Within LAK on r2SCAN geometries, an O atom (bonded to 2 In and 1 Ga; 3.56 Å from the defect) at interstitial H (charge -1; as H on metal; nearest metals Zn at 1.6 Å, In at 1.8 Å, Ga at 2.5 Å, Zn at 3.0 Å and In at 3.2 Å) in amorphous InGaZnO4 (cooled at 270 K/ps) (remark: such values missed their lab check; a learned potential made the glass; usually not the lowest form at this charge) is found to have a C_Q(¹⁷O) of 3.91 MHz.